C2HCl5 (#62), uniaxial strain ∥ [001]: +0.8% / r2SCAN+D3(BJ) / longest distance from Cl to its first shell of neighbours 1.777 Å
La2Ru2SnSi (lanthanum ruthenium tin silicide) (#99) / PET-OMat-S (machine-learned potential) (remark: without LO-TO splitting) / top optical phonon 310 cm-1
RhBaO6I (#149) / PBEsol / shear modulus (Hill average) 38.41 GPa / Young's modulus (Hill average) 101.6 GPa / elastic constant C11 186.2 GPa / elastic constant C12 100.5 GPa / elastic constant C13 55.36 GPa / elastic constant C33 113.2 GPa
WNbTe4 (tungsten niobium telluride) (#35) / r2SCAN+rVV10 / energy of formation -0.29 eV/atom
NbTaI6Br2 (#5), uniaxial strain ∥ [010]: -0.75% / rVV10 (remark: doubtful: the gap is so narrow that the bands may be inverted) / mean electron mass 1.18 m_e
C9H3Cl2NO2S (C2/c) / r2SCAN+D4 / mean electron mass 7.58 m_e
Fe5Zn (Cmmm) / PBEsol (remark: without LO-TO splitting) / top optical phonon 326 cm-1
Cu4SiGeTe6 (#8), (100)-plane biaxial strain: -2.4% / PBEsol / volume 25.0 Å³/atom
UPt2Si2 (I4/mmm) / PET-OMat-S (machine-learned potential) (remark: doubtful: the cell is unstable against strain in DFT) / shear modulus (Hill average) 39.43 GPa / Young's modulus (Hill average) 108.5 GPa / Poisson's ratio (Hill average) 0.376 / longitudinal speed of sound in a polycrystal 3.855 km/s / transverse speed of sound in a polycrystal 1.718 km/s / elastic Debye temperature 224.4 K
intermetallic LiRuNiGa (#216) / PET-OMat-S (machine-learned potential) / longitudinal speed of sound in a polycrystal 5.293 km/s / transverse speed of sound in a polycrystal 2.767 km/s / elastic Debye temperature 398.2 K
In3LaAs2 (indium lanthanum arsenide) (#164) / r2SCAN / volume 25.0 Å³/atom
Pd2Ni2GeSi (P4mm) / PET-OMat-S (machine-learned potential) / energy of formation -0.56 eV/atom
RbKHgSb (rubidium potassium mercury antimonide) (#187) / MS-B86bl / volume 41.2 Å³/atom
Ba2CaNbS6 (C2/m), at 1 GPa / r2SCAN / volume 25.4 Å³/atom
Ga4SbAs3 (#186) / HSE06 / lattice constant a 8.166 Å / lattice constant c 6.727 Å / density 5.346 g/cm³ / mean distance to the nearest neighbour 2.484 Å
intermetallic IrPtNi2Al4 (#107), uniaxial strain ∥ [110]: +3% / MACE-MPA-0 (machine-learned potential) / energy relative to the unstrained cell 1.613 meV/atom / uniaxial stress, positive in tension 1.038 GPa